Task: estimate the hybrid DFT (HSE06) result for the (001) facet of Y4CTe2 in C2/m (7.3 Å film) (remark: doubtful: the average over energy may be far from the value at the Fermi level itself, and can even change the other way).
Answer: density of states N(E) averaged over approximately E_F ± 0.2 eV 0.478 states/eV per atom

Q: What does HSE06+D3(BJ) give for Ag_Bi (6-fold site) in laitakarite (Bi4Se3) (6.25% Ag)?
A: The theoretical E_LUMO − E_HOMO is 0.000 eV.